* reaction 2 Ni(iPr-amd)2(g) + 7 Al(CH3)3(g) → Ni2Al3(s) + 4 Al(iPr-amd)(CH3)2(g) + 13 CH3(g), iPr-amd: N,N'-diisopropylacetamidinate: ωB97M(2) with measured sublimation enthalpies and rev-vdW-DF2's formation energy of the solid (remark: the same calculation in ωB97M-V missed its lab check) heat of reaction at 298 K (ΔH) 11.33 eV
* conversion of Mo(C6H6)2(g) + 2 SiH4(g) into MoSi2(s) + C6H6(g) + 3 C2H2(g) + 4 H2(g): ωB97M(2) with measured sublimation enthalpies and rev-vdW-DF2's formation energy of the solid (remark: the same calculation in ωB97M-V missed its lab check) heat of reaction at 298 K (ΔH) 3.36 eV
* reaction Ni(iPr-dad)2(g) + Al(C2H5)3(g) → NiAl(s) + 2 iPr-dad(g) + 3/2 C2H4(g) + 3/2 C2H6(g), iPr-dad: 1,4-diisopropyl-1,4-diazabutadiene: ωB97M-V with measured sublimation enthalpies and rev-vdW-DF2's formation energy of the solid (remark: this method missed its lab check) heat of reaction at 298 K (ΔH) -0.87 eV
* the reaction Pt(CH3)3Cp(g) + 8 NH3(g) → Pt(s) + 8 HCN(g) + 15 H2(g): ωB97M-V with measured sublimation enthalpies (remark: this method missed its lab check) heat of reaction at 298 K (ΔH) 13.14 eV
* the reaction CoCp(CO)2(g) + 1/6 (CH3)2NNH2(g) → Co(s) + CpH(g) + 1/3 HCN(g) + 2 CO(g): ωB97M-V with measured sublimation enthalpies (remark: this method missed its lab check) heat of reaction at 298 K (ΔH) 0.23 eV
* conversion of TiF4(g) + 3 Si2H6(g) into TiSi2(s) + SiF4(g) + 3 H2(g) + 3 SiH4(g): CCSD(T) with measured sublimation enthalpies and rev-vdW-DF2's formation energy of the solid heat of reaction at 298 K (ΔH) -3.16 eV
* the reaction 2 Ni(iPr-amd)2(g) + SiCl4(g) + 8 H2(g) → Ni2Si(s) + 4 CH3CH(CH3)NCHCH3(g) + 4 CH3CHCH2(g) + 4 HCl(g) + 4 NH3(g), iPr-amd: N,N'-diisopropylacetamidinate: ωB97M-V with measured sublimation enthalpies and rev-vdW-DF2's formation energy of the solid (remark: this method missed its lab check) heat of reaction at 298 K (ΔH) 0.53 eV
* reaction WOCl4(g) + 2/3 CH3CH2OH(g) → W(s) + 1/3 CO2(g) + CO(g) + 4 HCl(g): CCSD(T) with measured sublimation enthalpies heat of reaction at 298 K (ΔH) 2.23 eV
* the reaction Ru(EtCp)2(g) + 31/3 O3(g) → Ru(s) + 14 CO2(g) + 6 H2(g) + 3 H2O(g): CCSD(T) with measured sublimation enthalpies heat of reaction at 298 K (ΔH) -81.31 eV
* reaction 3/2 Al(C2H5)3(g) + IrCl(CO)3(g) → IrAl(s) + 1/2 Al(C2H5)Cl2(g) + 2 C2H4(g) + 2 C2H6(g) + 3 CO(g): ωB97M-V with measured sublimation enthalpies and rev-vdW-DF2's formation energy of the solid (remark: this method missed its lab check) heat of reaction at 298 K (ΔH) -1.54 eV
* the reaction Ir(CH2CHCH2)(CO)3(g) + 1/4 O2(g) → Ir(s) + CH2CCH2(g) + 3 CO(g) + 1/2 H2O(g): ωB97M(2) with measured sublimation enthalpies (remark: the same calculation in ωB97M-V missed its lab check) heat of reaction at 298 K (ΔH) 1.99 eV
* the reaction RuCl2(CO)3(g) + 5/3 Al(CH3)3(g) → RuAl(s) + 2/3 AlCl3(g) + 5/2 C2H6(g) + 3 CO(g): CCSD(T) with measured sublimation enthalpies and rev-vdW-DF2's formation energy of the solid heat of reaction at 298 K (ΔH) -3.67 eV
* the reaction Co(EtCp)2(g) + 2 SiH3CH3(g) → CoSi2(s) + 2 cyclo[C(CHCH3)CHCHCHCH](g) + 2/7 cyclo[C(CCH2)CHCHCHCH](g) + 43/7 H2(g): ωB97M-V with measured sublimation enthalpies and rev-vdW-DF2's formation energy of the solid (remark: this method missed its lab check) heat of reaction at 298 K (ΔH) 2.26 eV
* reaction Cu(hfac)(vtms)(g) + [Al(N(CH3)2)3]2(g) → CuAl(s) + Al(N(CH3)2)2(hfac)(g) + vtms(g) + 2 HN(CH3)2(g) + 2 CH3NCH2(g), hfac: hexafluoroacetylacetonate, vtms: vinyltrimethylsilane, SiC5H12: ωB97M-V with measured sublimation enthalpies and rev-vdW-DF2's formation energy of the solid (remark: this method missed its lab check) heat of reaction at 298 K (ΔH) 3.23 eV
* reaction 5 MoCl5(g) + 37/4 SiH2Cl2(g) → Mo5Si3(s) + 25/4 SiCl4(g) + 37/2 HCl(g): ωB97M-V with measured sublimation enthalpies and rev-vdW-DF2's formation energy of the solid (remark: this method missed its lab check) heat of reaction at 298 K (ΔH) -14.39 eV
* reaction 2 Ti(C6H6)2(g) + 1/2 Si2Cl6(g) → TiSi(s) + TiCl3(g) + 2 C6H6(g) + 6 C2H2(g): CCSD(T) with measured sublimation enthalpies and rev-vdW-DF2's formation energy of the solid heat of reaction at 298 K (ΔH) 10.89 eV
* reaction NiCp(NO)(g) + 2 SiH3N(CH3)2(g) → NiSi2(s) + 2 CH3NCH2(g) + 3/2 C2H2(g) + HCN(g) + CO(g) + 9/2 H2(g): CCSD(T) with measured sublimation enthalpies and rev-vdW-DF2's formation energy of the solid heat of reaction at 298 K (ΔH) 3.36 eV
* reaction WF6(g) + 7/4 Si2H6(g) → WSi2(s) + 3/2 SiF4(g) + 21/4 H2(g), per WF6 consumed: CCSD(T) with measured sublimation enthalpies and rev-vdW-DF2's formation energy of the solid heat of reaction at 298 K (ΔH) -8.29 eV